## F2 Fe1 O2 Sr2 (I4/mmm)
r2SCAN results
remark: without LO-TO splitting
highest phonon wavenumber at q = 0 (without LO–TO splitting): 480 cm-1

## Al4 Ni1 Rh1 (I422)
PET-OMat-S (machine-learned potential) results
remark: without LO-TO splitting
highest phonon wavenumber at q = 0 (without LO–TO splitting): 377 cm-1

## Ga1 Ti3 Zn2 (P4/mmm)
PBEsol results
remark: without LO-TO splitting
highest phonon wavenumber at q = 0 (without LO–TO splitting): 264 cm-1

## Ga2PAs (P21/m)
PBEsol results
remark: without LO-TO splitting
highest phonon wavenumber at q = 0 (without LO–TO splitting): 374 cm-1